[r2SCAN] La3Ga8Al3 intermetallic (Immm): imaginary part of the interband dielectric function at 0.5 eV = 107, imaginary part of the interband dielectric function at 0.75 eV = 75, imaginary part of the interband dielectric function at 1 eV = 60, imaginary part of the interband dielectric function at 1.25 eV = 47, imaginary part of the interband dielectric function at 1.5 eV = 39, imaginary part of the interband dielectric function at 2 eV = 27